According to optB88-vdW//rev-vdW-DF2, tmeda adsorbed on Co/Si-terminated CoSi(100) (tmeda: tetramethylethylenediamine) (remark: the same calculation in rev-vdW-DF2 missed its lab check) has a binding energy to the surface (negative if bound) of -2.11 eV and a ΔEf (vs. CH4(g), NH3(g), H2(g)) of 3.60 eV.
According to rev-vdW-DF2, Si2H6 adsorbed on Si-terminated CoSi2(111) precovered with 6.3 CH2CHCH2 per nm² (1.12 nm² cell) (remark: this method missed its lab check on clean surfaces; the surface itself rearranges; the search may have missed a lower arrangement of the layer) has a binding energy to the surface (negative if bound) of -0.37 eV and a weakening of adsorption relative to the clean surface (positive if weaker) of -0.02 eV.